r2SCAN with HSE06's opening predicts that amorphous SiO2/largely crystalline HfO2 with an oxide layer of Pr, at 10.9×10¹⁴ cations/cm² (remark: a learned potential made the glass; this method failed its lab check; 4f levels left out) has a calculated band gap of the slab of 4.835 eV.
r2SCAN with HSE06's opening gives a-SiO₂/largely crystalline HfO₂ with an oxide layer holding 10.9×10¹⁴ La cations per cm² (remark: a learned potential made the glass; this method failed its lab check) a calculated band gap of the slab of 4.900 eV.
r2SCAN with HSE06's opening predicts that a-SiO₂/largely crystalline HfO₂ with an oxide layer holding 3.6×10¹⁴ Ce cations per cm² (remark: a learned potential made the glass; this method failed its lab check) has a calculated band gap of the slab of 2.695 eV.
r2SCAN with HSE06's opening predicts that amorphous SiO2/largely crystalline HfO2 with an oxide layer of 50% Be and 50% V, at 10.9×10¹⁴ cations/cm² (remark: a learned potential made the glass; this method failed its lab check) has a calculated band gap of the slab of 2.968 eV.